First-principles data

Compound  Space group  Functional  Debye temperature Θ_D from the average sound velocity [K]
Cs2AsP2  C2/m, #12  PET-OMat-S (machine-learned potential)  138.9